Simulation summary

LiBa₂Al(CN₂)₄ (space group P2₁2₁2₁)
functional: r²SCAN shifted to the HSE06 gap
refractive index for 589 nm light polarised parallel to the a-axis: 1.84
refractive index along the b axis at 589 nm: 1.93
refractive index along the c axis at 589 nm: 1.76

TlAc(PO4)2 (space group R-3)
functional: r²SCAN shifted to the HSE06 gap
real part of the refractive index at 589 nm with the electric field perpendicular to c: 1.87
refractive index along the c axis at 589 nm: 1.89

Sr4N2Se (space group Cmcm)
functional: r²SCAN shifted to the HSE06 gap
refractive index for 589 nm light polarised parallel to the a-axis: 2.62
refractive index along the b axis at 589 nm: 2.89
refractive index along the c axis at 589 nm: 3.04

RbLiPuS₃ (space group P2₁/m)
functional: r²SCAN+rVV10 shifted to the HSE06 gap
refractive index at 589 nm for light polarized at 21° to a: 2.12
n(589 nm) at 38° from c: 2.61
refractive index along the b axis at 589 nm: 2.53

ZnBeF₄ (space group I4̄)
functional: r²SCAN shifted to the HSE06 gap
real part of the refractive index at 589 nm with the electric field perpendicular to c: 1.31
refractive index along the c axis at 589 nm: 1.30

BaLa₂CoO₅ (space group Immm)
functional: r²SCAN+U shifted to the HSE06 gap
refractive index for 589 nm light polarised parallel to the a-axis: 2.13
refractive index along the b axis at 589 nm: 2.09
refractive index along the c axis at 589 nm: 2.13

Cs₃TlW₂S₈ (space group P3̄m1)
functional: r²SCAN+rVV10 shifted to the HSE06 gap
real part of the refractive index at 589 nm with the electric field perpendicular to c: 2.60
refractive index along the c axis at 589 nm: 2.54

ScUS₃ (space group Cmcm)
functional: r²SCAN shifted to the HSE06 gap
refractive index for 589 nm light polarised parallel to the a-axis: 2.44
refractive index along the b axis at 589 nm: 2.59
refractive index along the c axis at 589 nm: 2.80